DFT results

| compound | symmetry | functional | relative energy E_rel (reference: Pna21 ordering) [meV per atom] |
|---|---|---|---|
| monoclinic BeTe2Zn | Cm | DFT (PBEsol) | 22.75 |